r2SCAN predicts that Li2RuAl (No. 216) has a shear elastic modulus of 42 GPa and an E-modulus of 110 GPa.

r2SCAN+rVV10 gives Sc16Sb15Te (Im-3m) a shear elastic modulus of 43 GPa and an E-modulus of 108 GPa.

r2SCAN predicts that Li3Ti3Nb5Co8Si8 (No. 38) has a shear elastic modulus of 116 GPa and an E-modulus of 289 GPa.

r2SCAN predicts that ZnAlCrS4 (P4122) has a shear elastic modulus of 50 GPa and an E-modulus of 127 GPa.

r2SCAN predicts that TiRu4Si5 (No. 123) has a shear elastic modulus of 126 GPa and an E-modulus of 317 GPa.

r2SCAN predicts that monoclinic La2SiO5 has a shear elastic modulus of 45 GPa and an E-modulus of 117 GPa.

r2SCAN gives Ca3Au2C16 (P6/mmm) a shear elastic modulus of 76 GPa and an E-modulus of 189 GPa.

r2SCAN gives NaGa(PO4)F (No. 15) a shear elastic modulus of 58 GPa and an E-modulus of 148 GPa.

r2SCAN+U predicts that Zn7Ni11AlCmO32 (No. 8) has a shear elastic modulus of 50 GPa and an E-modulus of 137 GPa.

r2SCAN+rVV10 gives MoHg7As6P6O (P1) a shear elastic modulus of 8 GPa and an E-modulus of 21 GPa.

r2SCAN predicts that Hf4TaN5 (I4/m) has a shear elastic modulus of 159 GPa and an E-modulus of 405 GPa.

r2SCAN+U gives KCu3Ni3In(P2O7)4 (No. 3) a shear elastic modulus of 55 GPa and an E-modulus of 143 GPa.

r2SCAN+rVV10 gives Pd2OsTe6 (No. 162) a shear elastic modulus of 23 GPa and an E-modulus of 63 GPa.

r2SCAN gives La2BC (C2/m) a shear elastic modulus of 16 GPa and an E-modulus of 42 GPa.

r2SCAN predicts that Co5Pt4 (No. 63) has a shear elastic modulus of 84 GPa and an E-modulus of 225 GPa.

r2SCAN+rVV10 gives InTeCl (No. 198) a shear elastic modulus of 3 GPa and an E-modulus of 8 GPa.

r2SCAN gives MgZnSi2O6 (No. 146) a shear elastic modulus of 110 GPa and an E-modulus of 281 GPa.

r2SCAN predicts that Ir6ZnAl5 (No. 71) has a shear elastic modulus of 138 GPa and an E-modulus of 349 GPa.

r2SCAN gives Sr2Hf6N9 (No. 162) a shear elastic modulus of 111 GPa and an E-modulus of 274 GPa.

r2SCAN gives Sr3Mg4Si4 (No. 139) a shear elastic modulus of 39 GPa and an E-modulus of 92 GPa.

r2SCAN predicts that Sr7Ta2O12 (No. 155) has a shear elastic modulus of 49 GPa and an E-modulus of 126 GPa.

r2SCAN predicts that Li15MnPO7 (No. 1) has a shear elastic modulus of 24 GPa and an E-modulus of 63 GPa.

r2SCAN+rVV10 predicts that Bi4As3Se (No. 6) has a shear elastic modulus of 17 GPa and an E-modulus of 45 GPa.

r2SCAN gives SrO (No. 164) a shear elastic modulus of 52 GPa and an E-modulus of 132 GPa. Measurements on SrO (cubic, Fm-3m) find a Young's modulus of 143 GPa (polycrystal, 293 K). Measurements on SrO (rocksalt, Fm-3m) find a shear modulus of 59 GPa.